Computed values

At the PBEsol+D3 level, triclinic Se3S5 (P1, No. 1) (remark: doubtful: it includes the strain energy of another functional's geometry) shows a mixing enthalpy (reference states: Se and S, both in space group C2/c) of 34.08 meV/atom.